r2SCAN+rVV10 run on clean Mo(110) surface after uptake of 3.6 F atoms/nm², 0.84 nm² surface cell (remark: this method missed its lab check on level shifts) finished: work function = 4.66 eV, change in work function from the unmodified surface = 0.00 eV